We ran LAK on interstitial oxygen in a stack of amorphous Al2O3 sandwiched between TiN(001) electrodes with 5.2 more O atoms per nm² (distance 9.0 Å to the electrode's outermost atomic plane, interface 2, in the a-Al2O3 layer, 8.6×10¹³ cm⁻²) (remark: one site in one model; includes a wider rearrangement of the stack; a lone defect's would differ; only one void was searched; not checked against measurements) and found that its E^f at EF of the metal electrode, vs. O2 molecules is -0.10 eV.
When an ordered monolayer of the alkyne C20H38 (R-C≡CH → RCC* + ½ H2, R = octadecyl) on W(110) (clean surface) (molecular coverage 4.04 nm⁻², 2 per periodic cell) is calculated with r2SCAN+rVV10 on rev-vdW-DF2 geometries (remark: this kind of calculation missed its lab check; such changes were mostly too negative), the work function change upon coating is -1.24 eV.
We ran TASK on N on Si's site near the interface of HfO2/SiO2 on Si0.75Ge0.25(001) strained to Si (interface 1 (upper (001) face of Si0.75Ge0.25 under SiO2), 2.7 Å into Si0.75Ge0.25) (remark: one site in one model; one charge is only metastable; the same calculation in HSE06 missed its lab check) and found that its energy of the +1/0 transition level relative to the valence-band edge of Si0.75Ge0.25 is -0.60 eV.
We ran ωB97M-V/SMD//B3LYP-D4 on the aqueous cleavage of the Hf-O bond of Hf(OH)3-OAl(OH)2(H2O) (a cluster model of doped or mixed HfO2) by HF2⁻ (3 extra explicit H2O, [etchant] = 1 M, incoming ligand coordinates to the metal first) (remark: this method missed its lab check; includes the metal's uptake of water; the metal may hold too few waters; forms with a further bridge, which can be much lower, were left out) and found that its electronic energy ΔE of the product complex referenced to the free reactants is -217.2 kJ mol⁻¹.
We ran ωB97X-V on the transition state of the gas-phase reaction MoOF4 + Si(OH)(CH3)(OSiH3)2 → MoO(OSi(CH3)(OSiH3)2)F3 + HF (singlet path; second reactant: a molecular model of a silanol beside a methyl; surface modeled: a low-k organosilicate) and found that its interatomic distance R(H-F) of the incipient bond is 1.20 Å and its Mayer bond order of the forming H-F bond is 0.43.
We ran rev-vdW-DF2 on hexafluoroacetylacetone (enol) adsorbed on bare TiN(100) (undissociated, 0.86 molecules/nm²) (remark: the same calculation in r2SCAN+rVV10 missed its lab check; at best metastable, as a reacted form is lower in r2SCAN+rVV10) and found that its energy of adsorption, negative when adsorption is favorable is -2.71 eV.
When polar orthorhombic (Pca21) HfO2 with Al on 6.25% of the cation sites, Sc on 6.25% of the cation sites and compensating vacancies on 3.12% of the O sites (stress-free, one quasi-random Hf28Al2Sc2O62 cell) is calculated with DFT-PBEsol (remark: not checked against measurements), the tr(ε∞)/3 is 4.98.
When O vacancy in amorphous In–Ga–Zn–O with a cation ratio In:Ga:Zn of 10:1:1 (177-atom cell, configuration 6) is calculated with DFT-r2SCAN (remark: a learned potential made the glass; not checked against measurements; corrected for the glass's own relaxation), the Em (long-range, from the deepest site), q = +2 is 1.03 eV.
We ran r2SCAN with HSE06 band edges on interstitial Mo in bixbyite In2O3 (space group Ia-3) (remark: a lower state may be missing; an unsure finite-size correction) and found that its zero-phonon energy for hole capture at a centre of charge +3 is 1.43 eV, its reorganisation energy λ for hole capture by a centre of charge +3 is 0.90 eV, its mean phonon energy ħω for hole capture at q = +3 is 57 meV, its lower-bound estimate of the Huang–Rhys parameter S for hole trapping in charge state +3 is 15.7 and its classical activation energy for non-radiative capture of a hole by the defect with charge +3 is 0.08 eV.
When the gas-phase dissociative ionization e⁻ + HfCl2(NMe2)2 → HfCl(NMe2)2⁺ + Cl + 2 e⁻ is calculated with r2SCAN-D4//ωB97X-D3(BJ) (remark: not checked against measurements), the Eth (thermochemical, 0 K) is 11.45 eV.
We ran r2SCAN ΔSCF on a Zr atom (bonded to 5 O at 2.11 to 2.31 Å and 1 W at 3.58 Å; 2.1 Å into the orthorhombic Hf0.5Zr0.5O2 from the electrode's outer plane that the polarization points away from) in a stack of orthorhombic Hf0.5Zr0.5O2 between W(001) electrodes (remark: atoms' shifts narrowly missed their lab check; one small model of the interface; a final state screened by an electron from the metal, up to 1 eV under the poorly screened one; the oxide's binding energies are probably too high) and found that its EB^F(Zr 3d, solid) − EB^V(Zr 3d, ZrF4 gas) is -10.24 eV.
When the etch step (*Ge)3GeCl + NH3(g) → (*Ge)3Ge(NH2) + HCl(g) (NH3 replacing Cl) on Cl-covered Ge(111) with one adatom bound to each topmost Ge (cell area 1.25 nm²) is calculated with r2SCAN+rVV10 (remark: this method missed its lab check on barriers; other bonds change too), the forward barrier from the adsorbed state is 0.68 eV, the transition-state energy relative to the separated reactants is 0.54 eV, the backward barrier from a reaction intermediate is 0.42 eV and the overall activation energy (maximum energy rise from any state to any later state, desorption included) is 0.73 eV.
We ran HSE06 (relaxed in HSE06) on an O vacancy in amorphous In-Zn oxide (In:Zn = 1:3) (153-atom sample no. 6) (remark: a learned potential made the glass; not checked against measurements; the RPA puts such levels lower in energy) and found that its EC − ε(+2/0) with each charge state at its lowest-energy site is -0.53 eV.
When the reaction OH(surface) + 1/2 F2(g) → F(surface) + 1/2 O2(g) + 1/2 H2(g) on AlN(10-10), with one OH on each top Al and one H on each top N, after replacing 1.1 OH per nm² by F (0.93 nm² supercell) is calculated with r2SCAN+rVV10 (remark: not checked against measurements; the starting surface has a lower form), the mean reaction energy between zero coverage and this coverage is -0.77 eV.
We ran r2SCAN + dilute-defect thermodynamics on La vacancy in LaSi2 (space group I41/amd) (remark: this method missed its lab check on diffusion in compounds) and found that its apparent activation energy of defect formation at 300 °C in the perfectly stoichiometric compound is 0.75 eV, its apparent activation energy of defect formation at 300 °C for a 0.2 at.% La excess is 2.26 eV and its apparent activation energy of defect formation at 300 °C for a 0.2 at.% Si excess is -0.01 eV.
When the gas-phase dissociative electron attachment e⁻ + MoCl2(OEt) → MoCl2 + OEt⁻ is calculated with B2GP-PLYP-D3(BJ)//ωB97X-D3(BJ) (remark: not checked against measurements), the Eth (thermochemical, 0 K) is 2.40 eV.